[r2SCAN+U] PuNiCuO₆ (space group P4₂nm): unsigned on-site spin magnetic moment (Cu, w/ SOC) = 0.91 Bohr magnetons, unsigned on-site spin magnetic moment (Ni, w/ SOC) = 1.51 Bohr magnetons, unsigned on-site spin magnetic moment (Pu, w/ SOC) = 1.20 Bohr magnetons, unsigned on-site spin magnetic moment (O, w/ SOC) = 0.18 Bohr magnetons, total ms (with SOC) = 0.99 μB per formula unit
[r2SCAN+rVV10] NpHICl (space group R3m): unsigned on-site spin magnetic moment (Np, w/ SOC) = 3.23 Bohr magnetons
[DFT-r2SCAN] La3PuO4Cl4 (space group Pmm2): unsigned on-site spin magnetic moment (Pu, w/ SOC) = 4.23 Bohr magnetons, total ms (with SOC) = 4.86 μB per formula unit
[DFT-r2SCAN] Chevrel-phase PuMo6Se8 (space group R-3): unsigned on-site spin magnetic moment (Pu, w/ SOC) = 4.73 Bohr magnetons